HSE predicts that Pt5Ag3 [Cm] has an electronic DOS in a window of about ±0.4 eV centered on the Fermi energy of 0.553 states/eV per atom.

MS-PBEl gives a substitutional Zn impurity at the Sn site in IrSn [P-3m1] (1-in-18 replacement) an electronic DOS in a window of about ±0.4 eV centered on the Fermi energy of 0.470 states/eV per atom.

rVV10 gives a substitutional In impurity at the Sn site (site 2 of 2) in Sn3Ge2Se10 [P-3m1] (1-in-9 replacement) an electronic DOS in a window of about ±0.4 eV centered on the Fermi energy of 0.414 states/eV per atom.

GGA-PBEsol predicts that the neutral Tc vacancy in Cs2TcCl4I2 [I4/mmm] (36-site supercell) has an electronic DOS in a window of about ±0.4 eV centered on the Fermi energy of 0.615 states/eV per atom.

HSE12 predicts that a neutral La-on-Fe antisite (7-fold site) in LaFe3Ge2 [P63/mmc] (36-atom cell) has an electronic DOS in a window of about ±0.4 eV centered on the Fermi energy of 0.325 states/eV per atom, a near-EF spin polarization of -9.49 % and a max. atomic spin moment ms of 3.117 μB.

DFT-LDA predicts that Ti2AlC MAX phase [P6_3/mmc] has an electronic DOS in a window of about ±0.4 eV centered on the Fermi energy of 0.393 states/eV per atom.

r²SCAN predicts that Ca5Si2Bi [Fmmm] has an electronic DOS in a window of about ±0.4 eV centered on the Fermi energy of 0.293 states/eV per atom.

GGA-PBEsol predicts that Hf5C4O [C2/m] has an electronic DOS in a window of about ±0.4 eV centered on the Fermi energy of 0.208 states/eV per atom.

DFT-LDA gives the neutral Sc vacancy in rock salt ScP [Fm-3m] (32-site supercell) an electronic DOS in a window of about ±0.4 eV centered on the Fermi energy of 0.248 states/eV per atom.

r²SCAN+SOC predicts that the neutral Pd vacancy (site 3 of 4) in Nb2PtPd9 [P4/mmm] (24-site supercell) has an electronic DOS in a window of about ±0.4 eV centered on the Fermi energy of 0.523 states/eV per atom.

r²SCAN gives the neutral Ni vacancy (site 1 of 2) in BiInNi2O6 [R3] (40-site supercell) an electronic DOS in a window of about ±0.4 eV centered on the Fermi energy of 0.349 states/eV per atom.

r²SCAN+rVV10 predicts that W substituting for Cr in NbCrN [P4/nmm] (1 in 8) has an electronic DOS in a window of about ±0.4 eV centered on the Fermi energy of 0.356 states/eV per atom.

HSE gives Pt substituting for Mo in A15 Mo3Ge [Pm-3n] (1 in 24) an electronic DOS in a window of about ±0.4 eV centered on the Fermi energy of 0.434 states/eV per atom.

r²SCAN predicts that Pt12GaSn3 [P4/mmm] has an electronic DOS in a window of about ±0.4 eV centered on the Fermi energy of 0.378 states/eV per atom.

GGA-PBEsol gives a neutral Zn-on-Nb antisite in Ti4Nb4Zn [I4/mmm] (27-atom cell) an electronic DOS in a window of about ±0.4 eV centered on the Fermi energy of 1.164 states/eV per atom.

r²SCAN predicts that a substitutional Mn impurity at the vanadium site (site 2 of 7) in V15Co [Cmmm] (6.67% Mn doping) has an electronic DOS in a window of about ±0.4 eV centered on the Fermi energy of 1.260 states/eV per atom.

OFR2 gives a substitutional Pt impurity at the Mo site (site 1 of 2) in MoN [P31c] (1-in-24 replacement) an electronic DOS in a window of about ±0.4 eV centered on the Fermi energy of 0.379 states/eV per atom.

r²SCAN predicts that a substitutional Cl impurity at the S site in Zr2S [P-3m1] (1-in-9 replacement) has an electronic DOS in a window of about ±0.4 eV centered on the Fermi energy of 0.447 states/eV per atom.

HSE gives Ba2Ag4Sn3Ge [Amm2] an electronic DOS in a window of about ±0.4 eV centered on the Fermi energy of 0.323 states/eV per atom and a ΔE_mix vs. I4/mmm BaAg2Sn2 and I4/mmm BaAg2Ge2 of -2.153 meV/atom.

r²SCAN gives Sc4Pd4SnPb [P4/m] an electronic DOS in a window of about ±0.4 eV centered on the Fermi energy of 0.484 states/eV per atom and a ΔE_mix vs. P4/mbm Sc2Pd2Sn and P4/mbm Sc2Pd2Pb of -0.514 meV/atom.

r²SCAN predicts that a substitutional F impurity at the O site (site 2 of 2) in Ba2CaRuO6 [I4/m] (1-in-18 replacement) (remark: not the ground state) has an electronic DOS in a window of about ±0.4 eV centered on the Fermi energy of 0.310 states/eV per atom, a near-EF spin polarization of 98.56 %, a net spin magnetization integrated over the cell of 7 μB and a max. atomic spin moment ms of 1.375 μB.

rev-vdW-DF2 predicts that the neutral Mg self-interstitial in Mg3AuN [Pm-3m] (40-site supercell) (remark: doubtful) has an electronic DOS in a window of about ±0.4 eV centered on the Fermi energy of 0.291 states/eV per atom.

HISS predicts that a neutral N vacancy (site 4 of 4) in Ta6NbN7 [Amm2] (28-atom cell) has an electronic DOS in a window of about ±0.4 eV centered on the Fermi energy of 0.179 states/eV per atom.

BEEF-vdW gives Cu substituting for Zn (10-fold site) in LaNi4Zn8 [C2/m] (1 in 16) an electronic DOS in a window of about ±0.4 eV centered on the Fermi energy of 0.573 states/eV per atom.

HSE gives neutral Al on the Cu site in Pt3AgCu2Al2 [Pmmm] (32-site supercell) an electronic DOS in a window of about ±0.4 eV centered on the Fermi energy of 0.205 states/eV per atom.

r²SCAN+D3(BJ)-ATM gives Pd8Zn2P [P4/mmm] an electronic DOS in a window of about ±0.4 eV centered on the Fermi energy of 0.625 states/eV per atom.

HSE gives Sn2GeTeSe3 [Cm] an electronic DOS in a window of about ±0.4 eV centered on the Fermi energy of 0.265 states/eV per atom and a ΔE_mix vs. C2/m Sn2GeTe4 and C2/m Sn2GeSe4 of 10.08 meV/atom.

HSE gives Pd8ZnIn2 [C2/m] an electronic DOS in a window of about ±0.4 eV centered on the Fermi energy of 0.285 states/eV per atom.

HSE gives a substitutional Mg impurity at the Na site in Na2RuF6 [P-31m] (1-in-6 replacement) an electronic DOS in a window of about ±0.4 eV centered on the Fermi energy of 0.154 states/eV per atom, a near-EF spin polarization of -100 %, a net spin magnetization integrated over the cell of 5 μB and a max. atomic spin moment ms of 1.154 μB.

HSE gives Nb5Si3 [I4/mcm] an electronic DOS in a window of about ±0.4 eV centered on the Fermi energy of 0.314 states/eV per atom.

TM gives the neutral Al vacancy (site 2 of 4) in YZr3Al8 [P3m1] (36-site supercell) an electronic DOS in a window of about ±0.4 eV centered on the Fermi energy of 0.568 states/eV per atom.

vdW-DF3-opt1 gives neutral Pd on the Sr site in BaSrMgPd [R3m] (28-site supercell) an electronic DOS in a window of about ±0.4 eV centered on the Fermi energy of 0.715 states/eV per atom.